{"compound": "reaction Ir(C2H4)2(acac)(g) + 7 NH3(g) → Ir(s) + 7 HCN(g) + 2 CO(g) + 29/2 H2(g)", "system": "acac: acetylacetonate", "method": "ωB97M(2) with measured sublimation enthalpies", "remark": "the same calculation in ωB97M-V missed its lab check", "heat of reaction at 298 K (ΔH) [eV]": 14.10}